DFT results

* the gas-phase insertion Si(CH3)3(N(CH3)2) + GeH2 → CH3GeH2Si(CH3)2N(CH3)CH3: ωB97X-D3(BJ) Δ_rS(298 K, 1 bar) -150.7 J/(mol K), zero-point vibrational energy contribution to the heat of reaction 14.1 kJ mol⁻¹
* amorphous Si2N2O, reaction Si-O + H2S → Si-SH + H-O of one molecule with one Si-O bond, at one 1.61 Å bond picked as typical, with the attacked Si bonded to 1 O and 3 N, and the leaving O to 2 Si at an angle of 163° to the bond: rev-vdW-DF2 on r2SCAN+rVV10 geometries (remark: barely checked against measurements; a learned potential made the glass; other bonds change too; probably about 0.2 eV too low, to judge by coupled cluster on molecules; the highest of 2 saddles; a higher saddle may lie on the way) energy of the transition state with respect to the separated reactants (free molecule and glass) 3.39 eV
* amorphous In-Ga-Zn oxide (In:Ga:Zn = 3:2:1), Zn atom (bonded to 5 O; 2.82 Å from the defect) at an O vacancy holding one H (charge +1; as H on metal; the missing O was bonded to 2 In, 1 Ga and 1 Zn; nearest metals In at 2.0 Å, In at 2.1 Å, Ga at 2.7 Å, Zn at 2.9 Å and Zn at 3.0 Å): LAK on r2SCAN geometries (remark: such values missed their lab check; a learned potential made the glass) ⁶⁷Zn quadrupolar coupling constant C_Q 29.5 MHz
* non-crystalline Ga-Zn oxide of metal composition Ga:Zn = 1:5, Zn atom (bonded to 4 O; 2.96 Å from the defect) at an O vacancy holding two H (charge +2; as one H on metal and a hydroxyl; the missing O was bonded to 4 Zn; nearest metals Zn at 1.9 Å, Zn at 1.9 Å, Zn at 2.3 Å, Zn at 2.9 Å and Zn at 3.1 Å): r²SCAN (remark: not checked against measurements; a learned potential made the glass; without the cell's charged background, about 0.2 eV higher per unit of positive charge; with the core hole its sign may differ) initial-state Zn 1s core-level binding energy shift relative to the Zn average in the defect-free film 0.19 eV, Zn 1s BE shift (initial state only, same atom, defective minus pristine) 0.04 eV
* zinc-blende GaAs in F-43m, vacancy on Ga's site, charge -3: HSE06 (partly with r2SCAN force constants) + T-matrix (remark: not checked against measurements; the defect's scattering is probably a little low; a charged defect's resonance can depend on the cell's size; the change in the bonds probably reaches beyond the atoms calculated; from a small supercell, whose images affect the defect strongly; a lower structure may have been missed; this charge state may not be the stable one) lowest resonant phonon-scattering frequency, sharp or broad, from the scattering phase shifts 3.8 THz
* hexagonal BN, complex of an O-for-N substitution and an O-for-N substitution, at the measured lattice, charge +1, spin 1/2, about Cs symmetry, nucleus: N with 3 B at 1.45 Å, 3.88 Å from the atom with the most spin, mean of 2 alike: r2SCAN on HSE06 geometries (remark: in a test radical the isotropic part was over 25% off the all-electron value) isotropic hyperfine parameter A_iso of ¹⁴N 0.84 MHz, nitrogen-14 anisotropic hyperfine parameter (A∥ − a)/2 0.20 MHz
* ZrSiO4 (amorphous), one triplet O2 molecule, at one cell's bottleneck, in a ring of 2 Zr, 3 Si and 5 O atoms, centred 1.89 Å from the nearest atom of the undisturbed glass, closest contact O to O 2.21 Å, at the transition state: r2SCAN+rVV10 (remark: a learned potential made the glass; the search can miss sites where the gas takes an electron or reacts) highest harmonic vibrational wavenumber of the guest in the rigid glass 1410 cm⁻¹, ω_harm of the guest (2nd highest mode, fixed host) 360 cm⁻¹, guest harm. vib. freq. (3rd highest, glass fixed) 270 cm⁻¹, 4th highest harmonic vibrational wavenumber of the guest in the rigid glass 240 cm⁻¹, 5th highest harmonic vibrational wavenumber of the guest in the rigid glass 200 cm⁻¹
* amorphous In-Ga-Zn oxide (In:Ga:Zn = 3:1:1), O atom (bonded to 2 In and 2 Zn; 2.56 Å from the defect) at interstitial H (charge +1; as a hydroxyl; nearest metals Zn at 2.3 Å, Zn at 2.5 Å, In at 2.6 Å, In at 2.8 Å and In at 2.8 Å): HSE06 on r2SCAN geometries (remark: such values missed their lab check; a learned potential made the glass; includes a lasting rearrangement of the glass) ¹⁷O QCC (C_Q) -2.93 MHz
* amorphous In-Zn oxide (In:Zn = 2:1), In atom (with a share of the trapped electrons; neighbours O at 2.12, 2.15, 2.18 and 2.20 Å; nearest metal In at 2.77 Å; 4.55 Å from the defect) at interstitial H (charge -1; as a hydroxyl; nearest metals In at 2.5 Å, Zn at 2.5 Å, In at 2.6 Å, In at 2.7 Å and In at 3.0 Å): LAK ΔSCF on r2SCAN geometries (remark: not checked against measurements; a learned potential made the glass; it may ionize in a larger cell; metals trap two of the electrons, and in HSE06 such forms are almost never as stable as charge +1; without the cell's charged background, about 0.2 eV higher per unit of positive charge) In 3d chemical shift in binding energy, referenced to the average of all In sites in the defect-free film -0.58 eV
* diamond cubic Si in Fd-3m, Bi on Si's site next to interstitial F, net spin 0 μB at charge +2 and 1 μB at charge +1: r²SCAN (remark: one charge is never the lowest (negative U); the pair isn't bound at some charges; from an extrapolated curve; such barriers missed their lab check, and real ones can be far lower) non-radiative electron-capture barrier by Marcus theory, starting from charge state +2 0.17 eV, Marcus barrier for hole capture in charge state +1 0.50 eV
* cubic InP in F-43m, complex of an O-for-P substitution and a Mg-for-In substitution, charge 0, C3v symmetry, local vibrational mode: the 3rd highest of 4, shared by the defect's Mg and O, in a phonon gap: r²SCAN (remark: its lab check passed, but had no case like this) harmonic wavenumber shift Δν on substituting ¹⁸O for ¹⁶O at the defect's oxygen site -1.3 cm⁻¹, ²⁴Mg → ²⁶Mg isotope shift of the harmonic frequency (defect Mg atom substituted) -3.9 cm⁻¹
* pristine α-Al2O3(1-102), S atom (in SH; bonded to H, and to Al of the surface; accepting an H bond from O) of reacted H2S (split into SH (on Al) and H (on O)), coverage 0.82 per nm²: HSE06 ΔSCF on r2SCAN+rVV10 geometries (remark: its lab check passed, but had no case like this; other products may be lower) E_B(S 2p3/2) (adsorbate-free surface E_vac = 0, calibrated to one experimental line) 167.01 eV